Simulation summary

Formula	Symmetry	Theory	Result
ordered K0.8Na0.2Cl	R-3m	r2SCAN+rVV10 shifted to the HSE06 gap	refractive index at long wavelengths 1.56; electronic permittivity 2.42; refractive index at 589 nm 1.57; birefringence at long wavelengths 0.001; birefringence at 589 nm 0.002; Abbe number 51
Mo2(PO4)3	P-1	r2SCAN+U shifted to the HSE06 gap	refractive index at long wavelengths 1.96; electronic permittivity 3.84; refractive index at 589 nm 2.04; birefringence at long wavelengths 0.118; birefringence at 589 nm 0.157; onset of direct absorption at 1 per μm 1.69 eV
BaGeS3	P21/c	r2SCAN+rVV10 shifted to the HSE06 gap	refractive index at long wavelengths 2.25; electronic permittivity 5.08; refractive index at 589 nm 2.35; birefringence at long wavelengths 0.136; birefringence at 589 nm 0.169; Abbe number 17
C4H12GaNO	P21/c	r2SCAN+rVV10 shifted to the HSE06 gap	refractive index at long wavelengths 1.59; electronic permittivity 2.54; refractive index at 589 nm 1.61; birefringence at long wavelengths 0.052; birefringence at 589 nm 0.055; Abbe number 56
PaSbH2	R-3m	r2SCAN shifted to the HSE06 gap+SOC	refractive index at long wavelengths 5.67; electronic permittivity 32.2; refractive index at 589 nm 4.13; birefringence at long wavelengths 1.366; birefringence at 589 nm 0.849; onset of direct absorption at 1 per μm 0.40 eV
hexagonal gadolinium indate	-	r2SCAN shifted to the HSE06 gap	refractive index at long wavelengths 1.98; electronic permittivity 3.91; refractive index at 589 nm 2.02; birefringence at long wavelengths 0.006; birefringence at 589 nm 0.010; Abbe number 29
BiCd2O2(PO4)	Cmc21	r2SCAN shifted to the HSE06 gap	refractive index at long wavelengths 1.95; electronic permittivity 3.80; refractive index at 589 nm 1.99; birefringence at long wavelengths 0.071; birefringence at 589 nm 0.080; Abbe number 32
MgFeB14	Imma	r2SCAN shifted to the HSE06 gap	refractive index at long wavelengths 3.30; electronic permittivity 10.9; refractive index at 589 nm 3.93; birefringence at long wavelengths 0.182; birefringence at 589 nm 0.495; onset of direct absorption at 1 per μm 1.81 eV
PdZrF6	Fm-3m	r2SCAN shifted to the HSE06 gap	refractive index at long wavelengths 1.49; electronic permittivity 2.22; refractive index at 589 nm 1.51; Abbe number 35; onset of direct absorption at 1 per μm 4.53 eV; calculated onset above band gap 0.00 eV
Na2PbTeO6	Pnn2	r2SCAN shifted to the HSE06 gap	refractive index at long wavelengths 1.94; electronic permittivity 3.77; refractive index at 589 nm 2.01; birefringence at long wavelengths 0.062; birefringence at 589 nm 0.064; onset of direct absorption at 1 per μm 3.31 eV
Ruddlesden-Popper SrLa2Al2O7	-	r2SCAN shifted to the HSE06 gap	refractive index at long wavelengths 1.95; electronic permittivity 3.82; refractive index at 589 nm 1.98; birefringence at long wavelengths 0.025; birefringence at 589 nm 0.026; Abbe number 48
CaBeSbH	P3m1	r2SCAN shifted to the HSE06 gap	refractive index at long wavelengths 2.95; electronic permittivity 8.68; refractive index at 589 nm 3.32; birefringence at long wavelengths 0.247; birefringence at 589 nm 0.357; onset of direct absorption at 1 per μm 2.51 eV